Simulation summary

Formula  Symmetry  Case  Theory  Result
Ag6SiSO8  I41/amd, #141  Cd_Ag center (4-fold site), 1/12 substitution  r²SCAN  a-axis lattice constant 6.894 Å; c lattice constant 18.35 Å; average bond length at the dopant site (4 nearest neighbors) 2.389 Å; relative variation of the volume per atom 0.483 %
Ir3Ni  P4/mmm  -  r²SCAN  a-axis lattice constant 2.704 Å; c lattice constant 7.276 Å
YbPdTl  P31m, #157  In_Tl center, 1/9 substitution  r²SCAN  a-axis lattice constant 7.729 Å; c lattice constant 3.876 Å; average bond length at the dopant site (4 nearest neighbors) 2.794 Å; relative variation of the volume per atom -0.251 %
TaWMo4  Cmmm, #65  -  r²SCAN  a-axis lattice constant 4.493 Å; b 9.553 Å; c lattice constant 4.491 Å; ρ 12.90 g/cm^3; average nearest-neighbor distance ⟨dNN⟩ 2.741 Å; shortest nearest-neighbor distance 2.729 Å
Ti4Hf3C3N4  I4mm, #107  O_N center (site 2 of 4), 25% O doping  r²SCAN  a-axis lattice constant 3.139 Å; c lattice constant 30.88 Å; average bond length at the dopant site (6 nearest neighbors) 2.256 Å; relative variation of the volume per atom 0.198 %
AlB2-type YB2  P6/mmm  Lu substituting for Y, 1 in 8  r²SCAN  a-axis lattice constant 3.291 Å; c lattice constant 3.846 Å; average bond length at the dopant site (12 nearest neighbors) 2.684 Å; relative variation of the volume per atom -0.969 %
NiAs-type AlP  -  Ir_Al center, 6.25% Ir doping  r²SCAN  a-axis lattice constant 3.605 Å; c lattice constant 5.643 Å; average bond length at the dopant site (6 nearest neighbors) 2.474 Å; relative variation of the volume per atom -0.647 %
Cu2HgSiSe2Te2  Fmm2, #42  -  r²SCAN  a-axis lattice constant 8.436 Å; b 8.489 Å; c lattice constant 11.29 Å
Mg3Ga  R-3m, #166  -  r²SCAN  a-axis lattice constant 6.105 Å; c lattice constant 29.80 Å
Rb3HCl2  P-3m1  -  HSE06  a-axis lattice constant 4.579 Å; c lattice constant 11.23 Å; ρ 2.674 g/cm^3; average nearest-neighbor distance ⟨dNN⟩ 3.212 Å; shortest nearest-neighbor distance 3.127 Å
Pd3Al  P4/mbm  -  r²SCAN  a-axis lattice constant 5.366 Å; c lattice constant 4.051 Å
Rh3CoGa4  P4/mmm, #123  -  r²SCAN  a-axis lattice constant 2.967 Å; c lattice constant 11.92 Å; ρ 10.23 g/cm^3; average nearest-neighbor distance ⟨dNN⟩ 2.551 Å; shortest nearest-neighbor distance 2.500 Å
Mg3Pt3Al2  P63/mcm  Pb substituting for Mg, 1 in 12  r²SCAN  a-axis lattice constant 7.626 Å; c lattice constant 5.269 Å; average bond length at the dopant site (15 nearest neighbors) 3.150 Å; relative variation of the volume per atom 1.143 %
Nb2Rh  I4/mcm, #140  -  r²SCAN  a-axis lattice constant 6.258 Å; c lattice constant 5.235 Å; ρ 9.355 g/cm^3; average nearest-neighbor distance ⟨dNN⟩ 2.676 Å; shortest nearest-neighbor distance 2.617 Å
Ba2MgAu3Ge4  P-4m2, #115  -  r²SCAN  a-axis lattice constant 4.574 Å; c lattice constant 11.03 Å
Cr3C2  Cmcm, #63  -  r²SCAN  a-axis lattice constant 2.809 Å; b 9.170 Å; c lattice constant 6.843 Å